Calculated properties

The (100) surface of Y2ScAu in Imm2 (5.4 Å film) was studied in DFT-PBEsol, where its work function equals 3.34 eV.
Within HISS, the (1 1 0) surface plane of inverse Heusler Fe2CoAl (thickness t = 8.0 Å) (remark: doubtful: it includes the strain energy of another functional's geometry) is found to have a surface energy of 1.23 J/m2.